Computed values

Task: estimate the PET-OMAD-S (machine-learned potential) result for monoclinic Ca2Al3Ga5 (space group Pm) (remark: without LO-TO splitting).
Answer: highest zone-center phonon frequency 341 cm⁻¹

Q: What does SevenNet-0 (machine-learned potential) give for orthorhombic Pr2CuN3 (space group Immm) (remark: without LO-TO splitting)?
A: The highest zone-center phonon frequency is 560 cm⁻¹.